r2SCAN run on cubic ZnNi4Y in No. 216 finished: 4d orbital population per Y atom (occupied states) = 2.7, occupied Y 4d band centre relative to EF = -2.74 eV, 3d orbital population per Ni atom (occupied states) = 8.9, occupied Ni 3d band centre relative to EF = -1.81 eV, 3d orbital population per Zn atom (occupied states) = 10, occupied Zn 3d band centre relative to EF = -7.32 eV